Calculated properties

DD-r²SCANH gives TlHgSbBr6 (space group P312, trigonal) a calculated band gap of 3.1 eV.
HSE06 gives CdMnOS (space group Pmmn, orthorhombic) (collinear uudd ordering) a calculated band gap of 0.0 eV.
HSE12 predicts that NiCu6 (space group C2/m, monoclinic) ([010] axis strained uniaxially by -0.75%) has a calculated band gap of 0.0 eV.
rSCAN predicts that TiNbN (space group P4/nmm, tetragonal) (same cell size and shape as ZrNbN) has a calculated band gap of 0.0 eV.
GW (G0W0@PBE) gives KH2PO3S (space group Cm) a calculated band gap of 7.4 eV.
BEEF-vdW gives Cd7S3Te4 (space group R3m) (remark: doubtful: the gap is so narrow that the bands may be crossed or inverted) a calculated band gap of 0.1 eV.
HSE06+D3 predicts that α-oxygen (O) has a calculated band gap of 4.3 eV.
HSE06+D3(BJ) predicts that C6ClI2N3O6 (space group C2, monoclinic) has a calculated band gap of 3.1 eV.
Hartree-Fock predicts that ordered PbMg0.5Cd0.5SnSe3 (space group C2, monoclinic) (-0.5% (010) biaxial strain) has a calculated band gap of 5.0 eV.
SCAN predicts that CS2 (space group Pa-3, cubic) has a calculated band gap of 3.4 eV.
M06-HF predicts that AgC2N3 (space group Pnma, orthorhombic) (pressure: 6 GPa) has a calculated band gap of 10.1 eV.
HSE06 gives MnFePtNi5 (space group Amm2, orthorhombic) (+3% strain along [100], no Poisson relaxation) a calculated band gap of 0.0 eV.
HISS predicts that V3Co (space group Pm-3n) (+2% biaxial strain in the (110) plane) has a calculated band gap of 0.0 eV.
OFR2 predicts that YLuIn2Al4 (space group P4/mmm) has a calculated band gap of 0.0 eV.
PBEsol predicts that L10 NiPt (space group P4/mmm) has a calculated band gap of 0.0 eV. In the lab, Pt0.5Ni0.5 (alloy, disordered fcc, Fm-3m) shows a band gap of 0 eV (a metal, no gap).
PBEsol predicts that W3Ni4 (space group I4/mmm, tetragonal) has a calculated band gap of 0.0 eV.
B3PW91 predicts that Ir4As4Te3Se (space group R3) has a calculated band gap of 1.9 eV.
r²SCAN gives Sr3Ga3Si2SbO14 (space group P321, trigonal) (same cell size and shape as Ba3Ga3Si2SbO14) a calculated band gap of 3.8 eV.
PBEsol predicts that NbV5 (space group Cmmm, orthorhombic) (-1.5% (001) biaxial strain) has a calculated band gap of 0.0 eV.
HSE06 predicts that CrIn (space group P4/nmm) (remark: not the ground state; doubtful) has a calculated band gap of 0.0 eV.
r²SCANh gives KCO2H (space group Cmcm, orthorhombic) a calculated band gap of 5.8 eV.
HSE06 gives PtPdCo6Si4 (space group Pm, monoclinic) a calculated band gap of 0.0 eV.
SCAN predicts that BeSnPSb (space group Cc, monoclinic) has a calculated band gap of 0.3 eV.
HSE06+D3(BJ) predicts that H2HgF4 (space group C2/m, monoclinic) has a calculated band gap of 4.6 eV.
PBEsol gives Sn3Cd4SeTe6 (space group C2/m) (on the lattice of Sn3Ge4SeTe6) a calculated band gap of 0.0 eV.
PBEsol gives V4ZnC2As (space group P-6m2, hexagonal) ([11-20] axis strained uniaxially by -1.5%) a calculated band gap of 0.0 eV.
N12 predicts that MnMoAs2 (space group Pmn21) (spins parallel) has a calculated band gap of 0.0 eV.
HSE12s predicts that ordered In0.5Al0.5P0.5Sb0.5 (space group P2_1/m, monoclinic) has a calculated band gap of 0.0 eV.
HSE06 gives KLaNbTiO6 (space group F-43m) a calculated band gap of 0.0 eV.
r²SCAN gives stannite Cu2ZnSiTe4 (+0.8% (001) biaxial strain) a calculated band gap of 0.5 eV. As measured, unstrained Cu2ZnSiTe4 (tetragonal, I-42m) has a band gap of 1.47 eV.
HSE06+D3(BJ) gives V2Te9 (space group C2/c) a calculated band gap of 0.7 eV.
HSE06 gives Ba2Ti2SnO8 (space group C2/m, monoclinic) a calculated band gap of 4.3 eV.